First-principles data

We ran r²SCAN+rVV10 on triclinic C20H16N2O in P-1, triclinic and found that its splitting of the top two valence bands is 0.02 eV.
When monoclinic InLiPaSe3 in P2_1/m, monoclinic is calculated with r²SCAN+rVV10, the average Bader volume of Li is 3.6 Å^3, the average Bader volume of In is 30.0 Å^3, the average Bader volume of Pa is 21.7 Å^3 and the average Bader volume of Se is 36.6 Å^3.
We ran r2SCAN on hexagonal Au6GaZn6 in P6/mmm, hexagonal and found that its width of the energy range where the principal components of Re ε differ in sign is 0.00 eV and its average interband ε₂ between 800 and 2500 nm is 62.
We ran r²SCAN+rVV10 on the 151Eu Mössbauer parameters of tetragonal Eu2LaNSn in P4/mmm, tetragonal and found that its Eu isomer shift relative to EuF3 is -7.1 mm/s, its nuclear quadrupole coupling constant of europium is -42.78 mm/s, its EFG tensor eigenvalue V_zz for Eu is -34.0 ×10²¹ V/m² and its EFG asymmetry parameter η at the Eu site is 0.07.
When orthorhombic AgCa2Ga in Amm2, orthorhombic is calculated with r2SCAN (remark: metallic, and in good metals electrons carry most of the heat), the ratio of bulk to shear moduli (K/G) is 2.66, the longitudinal sound velocity is 3.73 km s⁻¹, the transverse sound velocity is 1.87 km s⁻¹, the v_m is 2.09 km s⁻¹, the T_D is 209 K and the glass limit of κ_lat is 0.47 W/m·K.
When HoCoC2 in Amm2 is calculated with r2SCAN, the wavelength at the reflectance minimum is 550 nm and the reflectivity at the dip wavelength is 33 %.
We ran r2SCAN on monoclinic HO7P2Tl in P2_1/c, monoclinic and found that its Tl 6s electron count per atom (filled states) is 0.7, its normalized first moment of the occupied Tl 6s projected density of states about the VBM is -6.09 eV, its Tl 6p electron count per atom (filled states) is 0.7, its normalized first moment of the occupied Tl 6p projected density of states about the VBM is -4.19 eV, its H 1s electron count per atom (filled states) is 0.4 and its normalized first moment of the occupied H 1s projected density of states about the VBM is -7.32 eV.
When tetragonal ordered CaIn0.8Ga0.2 in P4/mmm, tetragonal is calculated with r2SCAN, the bare conduction-electron plasma energy E_p is 6.10 eV, the minimum Drude plasma frequency over polarization directions is 6.04 eV, the position of the lowest plasmon resonance is 10.91 eV, the localised surface plasmon Q factor (−ε_1/ε_2) for 633 nm light is 1.0, the solar-weighted absorptance of an optically thick sample is 32 % and the daylight transmission at 10 nm thickness is 40 %.
When orthorhombic AlBa3Pd3 in Cmcm, orthorhombic is calculated with r2SCAN, the average Bader volume of Ba is 29.3 Å^3, the average Bader volume of Pd is 30.6 Å^3 and the average Bader volume of Al is 18.7 Å^3.
When trigonal Cl6InNaNi in P-31c, trigonal is calculated with r²SCAN+U, the μ_Ni is 1.69 μB and the μ_Cl is 0.04 μB.
We ran r2SCAN on orthorhombic HfInTiZn2 in Amm2, orthorhombic and found that its average Bader volume of Hf is 16.6 Å^3, its average Bader volume of Ti is 13.0 Å^3, its average Bader volume of Zn is 16.9 Å^3 and its average Bader volume of In is 23.8 Å^3.
We ran r2SCAN on rhombohedral AuInPd2Sc4 in R-3m, rhombohedral and found that its 450 nm reflectance is 32 %, its 550 nm reflectance is 37 %, its 633 nm reflectance is 41 % and its 650 nm reflectance is 41 %.